compound; space group; system; theory; BTE-calculated mean phonon thermal conductivity κph at room temperature using the r²SCAN functional [W m⁻¹ K⁻¹]
Li2NiO2; Immm; temperature: 300; Boltzmann equation in r2SCAN+rVV10; 35.11
RbBe₂CN₃; C2; temperature: 300; Boltzmann equation in r2SCAN+rVV10; 17.70